With r2SCAN+rVV10, we obtain for triclinic C$_{8}$H$_{15}$NO$_{2}$ in No. 2 a calculated smallest direct gap of 5.50 eV. With HSE06, we obtain for monoclinic Cl8 K1 Pb2 Tl1 in No. 10 a calculated smallest direct gap of 2.46 eV, a calculated E$_{g}$^SOC of 2.26 eV and a calculated minimum vertical band gap in the presence of SOC of 2.40 eV.